DFT results

[DFT (PBEsol)] RbNaPtF6 [P312], neutral H interstitial, 27-atom cell, from the pure elements: formation energy = 0.2 eV
[r2SCAN+SOC] TiV2WSi8 [#3], neutral missing Si atom (site 1 of 8), 36-atom supercell, elemental reference states: formation energy = 1.5 eV
[r2SCAN+D3(BJ)] MgCd2SnO4 [#38], neutral Mg self-interstitial, 32-atom supercell, elemental reference states (remark: doubtful: a label or description may not fit the structure that was computed): formation energy = -0.4 eV
[MS-B86bl] YRhPt [#74], neutral Y on the Pt site, 36-atom supercell, elemental reference states (remark: doubtful: it includes the strain energy of another functional's geometry): formation energy = 2.2 eV
[DFT (r2SCAN)] Ge2C [#4], neutral missing C atom (site 2 of 2), supercell of 24 atoms, under germanium-rich conditions: formation energy = 2.5 eV
[DFT (r2SCAN)] Au2AgAl [#123], neutral Ag on the Au site, 32-atom supercell, elemental reference states: formation energy = 0.3 eV
[DFT (PBEsol)] BaCaZnTe3 [#63], neutral missing Zn atom, 36-atom supercell, elemental reference states (remark: doubtful): formation energy = 2.2 eV
[DFT (r2SCAN)] PtPd3Bi8 [#148], neutral Bi self-interstitial, 24-atom supercell, elemental reference states (remark: doubtful: the cells may differ in a second way, such as a distortion that only some of them made, so their differences needn't come from the stated change): formation energy = 2.7 eV
[r2SCAN+D3(BJ)] CsAgAu2Se2 [#12], neutral Se on the Ag site, 36-atom supercell, elemental reference states (remark: doubtful: it includes the strain energy of another functional's geometry): formation energy = 1.3 eV
[DFT (PBEsol)] Mg4AuSn [#166], neutral O at an interstitial site, 24-atom supercell, elemental reference states (remark: doubtful): formation energy = -2.8 eV
[DFT (LDA)] Sr2CaSnTe4 [#10], neutral missing Sr atom (site 2 of 2), 32-atom supercell, elemental reference states (remark: doubtful: it includes the strain energy of another functional's geometry): formation energy = 5.7 eV
[DFT (r2SCAN)] Rb2NaInF6 [#225], neutral F self-interstitial, 30-atom supercell, elemental reference states: formation energy = 0.6 eV